Task: estimate the r²SCAN result for Mn5Fe3 (Cmmm).
Answer: plasma frequency 2.95 eV, rms Fermi velocity 2.82 ×10⁵ m/s, resistivity times mean free path 18.9 ×10⁻¹⁶ Ω m², lowest plasma frequency 2.55 eV, highest plasma frequency 3.53 eV and resistivity times mean free path along best axis 12.5 ×10⁻¹⁶ Ω m²

Task: estimate the r²SCAN result for MgGeWO6 (P-31c).
Answer: mean Bader charge (Mg) 1.79 e, mean Bader charge (Ge) 2.55 e, mean Bader charge (W) 3.16 e and mean Bader charge (O) -1.25 e

Task: estimate the r²SCAN result for Zr2Ni3AgAl2 (P3m1).
Answer: formation energy -0.5 eV/atom

Q: What does r²SCAN give for Sc4CoNi2Rh (R-3m)?
A: The log moment slope with log volume is 2.99 and the hydrostatic bulk modulus is 111 GPa.